[r²SCAN+DMFT at 600 K with a fixed double counting, paramagnetic, from the conductivity under 0.5 eV] B2 iron rhodium in Pm-3m: plasma energy from the DMFT conductivity integrated up to 0.5 eV = 5.33 eV
[rev-vdW-DF2] monoclinic Nd2BC in C2/m: average volume per atom = 21.2 Å³/atom
[DFT (r2SCAN)] orthorhombic Zn5MnZr6 in Immm: second-highest principal plasma energy divided by the highest = 1, integrated solar absorptance A_sol of an optically flat surface = 44 %, daylight transmittance at a film thickness of 200 nm = 0.00 %, −Re(ε)/Im(ε) at a wavelength of 555 nm = 0.00, optical reflectivity at a wavelength of 555 nm = 55 %, difference in %R between polarizations (λ = 555 nm) = 0 points
[r²SCAN+rVV10] tetragonal GaAc5Te4 in I4/m: color coordinate difference a* − b* = -2.4
[r²SCAN, without spin-orbit coupling, over all directions] aluminum nitride: effective mass of electrons = 0.32 m_e
[DFT (r2SCAN)] tetragonal AlGaBeTe4 in I-4: lattice thermal conductivity along the a axis at 300 K from the Boltzmann transport equation with r2SCAN = 8.27 W/(m K), κ_ph(300 K) parallel to b from the Peierls–Boltzmann equation at the r²SCAN level = 8.27 W/(m K), lattice thermal conductivity along the c axis at 300 K (BTE, r2SCAN) = 8.74 W/(m K), κ-weighted median phonon MFP (r2SCAN, BTE, 300 K) = 93.0 nm, Tr(κ_L)/3 of the isotopically pure material at 300 K (BTE, r2SCAN functional) = 8.95 W/(m K), four-phonon scattering rate of heat-carrying phonons normalized to their total rate at 300 K (Boltzmann equation, r2SCAN functional) = 7.7 %
[HSE06 with spin-orbit coupling] SrCaAl2Si2N6 in P1: HSE06 spin splitting at the conduction band minimum = 0.000 meV, E_g (HSE06+SOC) = 4.63 eV, HSE06 spin splitting at the valence band maximum = 2 meV, linear spin-splitting coefficient at the conduction band minimum (HSE06) = 0.02 eV Å, HSE06+SOC band gap indirectness (E_dir − E_g) = 0.00 eV, valley splitting at the valence band maximum (HSE06) = 0.000 meV
[r²SCAN+D4] trigonal Bi4GeS4 in P-3m1 (remark: only rough, in a semimetal): second-highest principal plasma energy divided by the highest = 1
[BSE on r²SCAN] B-type holmium(III) oxide: O K-edge XLD = 1.68 Mb, Bethe-Salpeter exciton binding energy E_b of the first O 1s absorption peak = 0.8 eV
[hybrid DFT (HSE06)] aluminum antimonide: calculated bandgap = 1.77 eV; vs measured: band gap = 1.6 eV (sphalerite, 298 K)
[DFT (r2SCAN)] monoclinic gallium(III) oxide: electron density-of-states effective mass = 0.26 m_e, hole density-of-states effective mass = 7.57 m_e, smallest vertical gap to the next band up among states near the conduction band edge = 3.26 eV, electron effective mass in the lightest direction = 0.26 m_e, effective electron mass m_n* in the direction of largest mass = 0.27 m_e, abs(E_c↑ − E_c↓) = 0.00 eV; vs measured: electron mass = 0.28 m_e (β, single crystal, approximate)
[r²SCAN+rVV10] monoclinic GeSe2O8 in C2/c: rigidity modulus = 15 GPa, elastic modulus (E) = 37 GPa
[r²SCAN+U] orthorhombic V2MgO5 in Cmcm: calculated bandgap = 2.25 eV
[DFT (PBEsol)] tetragonal GaPt12Mn3 in P4/mmm: average phonon-limited current spin polarization = 34 %, largest phonon-limited transport spin polarisation along any direction = 35 %, magnitude of the average transport spin polarization (electron–phonon scattering only) = 34 %, phonon contribution to the resistivity at T = 300 K along the best-conducting axis = 17.38 μΩ·cm
[DFT (r2SCAN)] hexagonal Ta5Ge3B in P6_3/mcm: magnetic moment per atom = 0.00 μ_B/atom
[r²SCAN+rVV10] orthorhombic Nb2Tl5S4Br9(111) slab in Immm: surface energy γ = 0.28 J/m^2
[DFT (r2SCAN)] Cu2ZnSnS4 in Pc: magnetic moment per atom = 0.00 μ_B/atom
[HSE06+D3] In2GeSe in I-42d: average volume per atom = 28.4 Å³/atom
[DFT (r2SCAN)] tetragonal Al2GeTe(101) slab in I-42d (remark: may be polar): surface energy γ = 0.79 J/m^2
[DFT (r2SCAN)] trigonal Sn2AuRh in P-3m1: ρ = 10.80 g/cm^3, E_compound − E_competing phases = -21 meV per atom, energy of cohesion = 4.18 eV per atom, DOS at the Fermi level = 0.40 per eV per atom
[DFT (r2SCAN)] tetragonal Pd6MnMg in I4mm: ΔE_f = -0.41 eV per atom
[anisotropic Eliashberg theory in r²SCAN] orthorhombic Zr2ScN3 in Immm, spin-orbit: if heavy: anisotropic Eliashberg T_c (r2SCAN, with any spin-orbit correction) = 3.9 K
[DFT (PBEsol)] epsilon-titanium monoxide: phonon contribution to the resistivity at T = 300 K along the best-conducting axis = 23.40 μΩ·cm, electrical resistivity anisotropy ratio (max/min) = 1.01, ρ_ph(77 K) from Ziman's resistivity formula = 1.46 μΩ·cm, relative temperature coefficient of the electron-phonon resistivity, d(ln ρ)/dT, at 300 K = 0.459 % per K, τ_Drude(300 K) = 49.1 fs, PBEsol plasma energy = 2.06 eV
[hybrid DFT (HSE06)] GdGaO3 in Pnma: calculated min. direct gap = 5.73 eV
[r²SCAN+rVV10] TaNi6In in P4/mmm: ρ = 11.09 g/cm^3, E_compound − E_competing phases = -16 meV per atom, energy of cohesion = 5.27 eV per atom, DOS at the Fermi level = 0.12 per eV per atom
[AMSET, without screening, in r²SCAN with spin-orbit coupling] orthorhombic cobalt phosphoselenide in Pbca, temperature: 600, carriers: holes, doping: 19: AMSET thermopower at 600 K for 10¹⁹ cm⁻³ hole doping = 424 μV/K
[r²SCAN, from the Fermi surface] tetragonal Zr5Se4 in I4/m: average Drude plasma frequency = 2.43 eV
[Boltzmann equation in r²SCAN] CuGa2AsTe2 in I-4m2: ratio of largest to smallest principal lattice thermal conductivity at 300 K from the phonon Boltzmann equation at the r²SCAN level = 1.68, smallest principal value of the lattice thermal conductivity tensor at 300 K from the Boltzmann transport equation with r²SCAN = 9.12 W/(m K), mean relative phonon linewidth at 300 K (r2SCAN) = 0.7 %, κ_l,avg (300 K, phonon BTE, r2SCAN) = 13.26 W/(m K)
[DFT (r2SCAN)] orthorhombic Al3Y2 in Fdd2: current spin polarization P (majority minus minority) = 10 %, min. plasma freq. over all directions = 1.99 eV, maximum plasma frequency over all directions = 3.06 eV, electron mean free path–resistivity product λρ_0 = 21.9 10⁻¹⁶ Ω m², ρ_0λ along the optimal transport axis = 17.4 10⁻¹⁶ Ω m², ρλ along the worst axis = 37.1 10⁻¹⁶ Ω m²
[r²SCAN+U with independent particles and r²SCAN+U's gap, where absorption reaches 1 per μm] tetragonal Fe8CoZn3O16 in P-4m2 (remark: 1.00 eV above the gap): absorption onset (α = 1 μm⁻¹) = 2.28 eV
[hybrid DFT (HSE06)] rhombohedral InZnAsSe in R3m: calculated bandgap = 0.98 eV
[r²SCAN+rVV10] InSnS3 in P-31m: compression modulus = 32 GPa